DFT results

RPA+ on HSE06's orbitals gives Ru interstitial migration in zinc-blende GaAs (neutral charge state, unpaired electrons: 2) (remark: The search reached its limit of time before it had tried every likely hop, so a lower path is likelier than usual) a 3D migration barrier of 0.89 eV.

HSE06 gives the (01-1) surface of GaV2O5 [P-1] (ending in Ga over half a plane of O, O and V, from the bulk band edges) an E_vac − E_VBM of 5.1 eV.

HSE06 predicts that a C–C defect pair (CB–CB) in cubic BN has a binding energy ((C_{B}-C_{B})⁺² from C_{B}⁺¹ + C_{B}⁺¹, energy released on pairing) of -0.81 eV, a binding energy ((C_{B}-C_{B})⁺¹ from C_{B}⁰ + C_{B}⁺¹, energy released on pairing) of 0.53 eV and a binding energy ((C_{B}-C_{B})⁰ from C_{B}⁻¹ + C_{B}⁺¹, energy released on pairing) of 1.53 eV.

r2SCAN predicts that the (101) surface of LaSnO [P4/nmm] (ending in Sn over O) has an azimuthally averaged tensile surface stress of 0.1 N/m.

r2SCAN+rVV10 with HSE06 band edges predicts that Mg at the Pr position (MgPr) in cubic NaPrTe2 [Fd-3m, cubic] (growth conditions giving the lowest defect formation energy) (remark: further charges may be stable) has a formation energy E_f of the defect with charge +1 for a Fermi level at the top of the valence band of 1.03 eV, a formation energy E_f of the defect with charge 0 for a Fermi level at the top of the valence band of 1.03 eV and a formation energy E_f of the defect with charge -1 for a Fermi level at the top of the valence band of 1.25 eV.

HSE06 predicts that a (011)-oriented surface of orthorhombic BaYCuSe3 [Cmcm, orthorhombic] (outermost layer Cu, subsurface Se, from the bulk band edges) has an E_vac − E_VBM of 5.7 eV.

r2SCAN gives the (110) surface of LaGaTiO5 [C2/c] (ending in O over LaGaO) an outward shift δz of outer O atoms with respect to mid-slab of -0.50 angstrom.

HSE06 gives Mn migration by the interstitial mechanism in BAs [F-43m] (zinc-blende, charge +1, unpaired electrons: 4) a 3D migration barrier of 1.54 eV.